Simulation summary

We ran DFT-r2SCAN on tetragonal Se4V2Zn (I41/amd, No. 141) and found that its shear modulus of elasticity is 29.5 GPa, its Young's modulus (Y) is 78.0 GPa, its Poisson's ratio is 0.32, its density ρ is 5.43 g/cm^3, its bulk modulus of elasticity is 72.7 GPa and its elastic anisotropy (universal index) is 0.21.

When AgAu6Ga (Amm2) is calculated with DFT-r2SCAN, the shear modulus of elasticity is 15.3 GPa, the Young's modulus (Y) is 44.2 GPa, the Poisson's ratio is 0.45, the density ρ is 16.3 g/cm^3, the bulk modulus of elasticity is 136 GPa and the elastic anisotropy (universal index) is 1.4.

We ran DFT-r2SCAN on orthorhombic La2Pt3 (Immm, No. 71) and found that its shear modulus of elasticity is 26.6 GPa, its Young's modulus (Y) is 73.7 GPa, its Poisson's ratio is 0.39, its density ρ is 12.4 g/cm^3, its bulk modulus of elasticity is 108 GPa and its elastic anisotropy (universal index) is 0.50.

We ran DFT-r2SCAN on tetragonal AuCa3In2 (P4/mmm, No. 123) and found that its shear modulus of elasticity is 21.7 GPa, its Young's modulus (Y) is 55.8 GPa, its Poisson's ratio is 0.28, its density ρ is 5.69 g/cm^3, its bulk modulus of elasticity is 43.0 GPa and its elastic anisotropy (universal index) is 2.1.

When TiCuZnSn (Pmmm) is calculated with DFT-r2SCAN, the shear modulus of elasticity is 65.9 GPa, the Young's modulus (Y) is 166 GPa, the Poisson's ratio is 0.26, the density ρ is 7.72 g/cm^3, the bulk modulus of elasticity is 117 GPa and the elastic anisotropy (universal index) is 0.12.

We ran DFT-r2SCAN on La2RhIr (Amm2) and found that its shear modulus of elasticity is 21.1 GPa, its Young's modulus (Y) is 58.5 GPa, its Poisson's ratio is 0.39, its density ρ is 10 g/cm^3, its bulk modulus of elasticity is 86.1 GPa and its elastic anisotropy (universal index) is 0.80.

We ran DFT-r2SCAN on Ba2Pt6SiB (R-3m) and found that its shear modulus of elasticity is 20.9 GPa, its Young's modulus (Y) is 59.5 GPa, its Poisson's ratio is 0.42, its density ρ is 12.9 g/cm^3, its bulk modulus of elasticity is 118 GPa and its elastic anisotropy (universal index) is 2.3.

When monoclinic GaH2Na3O9P2 (C2/m, No. 12) is calculated with DFT-r2SCAN, the shear modulus of elasticity is 32.3 GPa, the Young's modulus (Y) is 83.0 GPa, the Poisson's ratio is 0.29, the density ρ is 3.00 g/cm^3, the bulk modulus of elasticity is 63.4 GPa and the elastic anisotropy (universal index) is 0.38.

When La3FeSn (Pm-3m) is calculated with DFT-r2SCAN, the shear modulus of elasticity is 33.9 GPa, the Young's modulus (Y) is 84.7 GPa, the Poisson's ratio is 0.25, the density ρ is 6.87 g/cm^3, the bulk modulus of elasticity is 56.5 GPa and the elastic anisotropy (universal index) is 0.19.

When C5H11NNiO7S (P21) is calculated with r2SCAN+rVV10, the shear modulus of elasticity is 9.0 GPa, the Young's modulus (Y) is 24.2 GPa, the Poisson's ratio is 0.35, the density ρ is 2.06 g/cm^3, the bulk modulus of elasticity is 25.8 GPa and the elastic anisotropy (universal index) is 1.9.

We ran DFT-r2SCAN on rhombohedral InO6RhSr3 (R-3c, No. 167) and found that its shear modulus of elasticity is 64.4 GPa, its Young's modulus (Y) is 164 GPa, its Poisson's ratio is 0.27, its density ρ is 6.26 g/cm^3, its bulk modulus of elasticity is 120 GPa and its elastic anisotropy (universal index) is 0.24.

We ran DFT-r2SCAN on FeNb4S8 (P63/mmc) and found that its shear modulus of elasticity is 57.5 GPa, its Young's modulus (Y) is 139 GPa, its Poisson's ratio is 0.21, its density ρ is 4.81 g/cm^3, its bulk modulus of elasticity is 76.8 GPa and its elastic anisotropy (universal index) is 0.45.

When B2 LuZn (Pm-3m, No. 221) is calculated with DFT-r2SCAN, the shear modulus of elasticity is 45.2 GPa, the Young's modulus (Y) is 113 GPa, the Poisson's ratio is 0.25, the density ρ is 9.63 g/cm^3, the bulk modulus of elasticity is 75.2 GPa and the elastic anisotropy (universal index) is 0.80.

When monoclinic AsBa6Rh2 (C2/m, No. 12) is calculated with r2SCAN+rVV10, the shear modulus of elasticity is 8.4 GPa, the Young's modulus (Y) is 22.7 GPa, the Poisson's ratio is 0.35, the density ρ is 5.50 g/cm^3, the bulk modulus of elasticity is 25.6 GPa and the elastic anisotropy (universal index) is 7.2.

We ran DFT-r2SCAN on MgPd2Cu (P4/mmm) and found that its shear modulus of elasticity is 45.6 GPa, its Young's modulus (Y) is 123 GPa, its Poisson's ratio is 0.35, its density ρ is 8.79 g/cm^3, its bulk modulus of elasticity is 135 GPa and its elastic anisotropy (universal index) is 4.1.

When 4H-NbSe2 (P-6m2) is calculated with r2SCAN+rVV10, the shear modulus of elasticity is 26.5 GPa, the Young's modulus (Y) is 66.5 GPa, the Poisson's ratio is 0.25, the density ρ is 6.20 g/cm^3, the bulk modulus of elasticity is 35.0 GPa and the elastic anisotropy (universal index) is 3.7. Experimentally, it has a density of 6.28 g/cm³ (layered hexagonal). Experimentally, NbSe2 (P63/mmc) has a bulk modulus of 41 GPa.